{"compound": "(101) surface of α-cristobalite SiO₂ with 4.9 Q³ silanols/nm²", "system": "band of the B-O stretch of OH bonded to B (mixed with the B-O stretch of O bonded to B and Si; one mode per cell) at the reacting site after the step B-O-H* + Hf(NMe2)4 → B-O-Hf(NMe2)3* + HNMe2 (earlier: BCl3 binds at O-H and loses Cl as HCl, then H2O replaces the grafted group's Cl with OH, releasing HCl (twice)), 1.6 nm² supercell", "method": "rev-vdW-DF2", "remark": "the product may have lower forms", "mean length of the stretching bonds [Å]": 1.395}